Simulation summary

Calculations on Cu–0.12 at.% Zr alloy (130 nm grain size, Σ5(310) GBs) with PBE segregation energy in McLean's isotherm yield an intragranular solute concentration of 0.032 at%.